DFT results

trirutile-type magnesium ditantalate (biaxial ε∥ = -1.5%, (001) plane) was studied in DFT (LDA), where its hole conductivity effective mass (directional harmonic mean) equals 1.821 m0.
Within DFT-PBEsol, In₂Sb₄O₈BrCl (I4/mmm, no. 139) is found to have a hole conductivity effective mass (directional harmonic mean) of 0.669 m0.
Na₂Au₂SeS₅ (C2, no. 5) was studied in BLYP, where its hole conductivity effective mass (directional harmonic mean) equals 1.416 m0.
CCl₃F₃Ge (C2/m, no. 12) (fixed CCl₃F₃Si cell) was studied in HSE06+D3 (remark: doubtful), where its hole conductivity effective mass (directional harmonic mean) equals 4.327 m0.
LuAuSSe (C2/m, no. 12) was studied in AM05, where its hole conductivity effective mass (directional harmonic mean) equals 0.306 m0.
Rb2MoOCl5 (I4mm) (+2% biaxial strain in the (110) plane) was studied in DFT-PBEsol (remark: doubtful), where its hole conductivity effective mass (directional harmonic mean) equals 2.144 m0.
Within LAK, GeZr₃O₈ (P4̄m2, no. 115) is found to have a hole conductivity effective mass (directional harmonic mean) of 1.405 m0.
Within MS-PBEl, dilithium disulfide (LiS) (P6₃/mmc, no. 194) (biaxial ε∥ = +4.5%, (0001) plane) is found to have a hole conductivity effective mass (directional harmonic mean) of 1.019 m0, a total energy per atom referenced to zero strain of 17.31 meV/atom and an average in-plane stress (tensile positive) of 3.421 GPa.
MgZnO2 (C2/m) (at 8 GPa) was studied in DFT-r2SCAN, where its hole conductivity effective mass (directional harmonic mean) equals 1.054 m0.
Within vdW-DF-cx, SrMgSn₂O₆ (R3, no. 146) is found to have a hole conductivity effective mass (directional harmonic mean) of 3.003 m0.
Within DFT-PBEsol, LuScB₂O₆ (R3̄, no. 148) is found to have a hole conductivity effective mass (directional harmonic mean) of 1.397 m0.
Within DFT (LDA), GeBi2Te4 (R-3m) (-2.4% uniaxial strain along [11-20]) is found to have a hole conductivity effective mass (directional harmonic mean) of 0.055 m0, a total energy per atom referenced to zero strain of 3.699 meV/atom and a uniaxial stress (+ tensile, − compressive) of -1.593 GPa.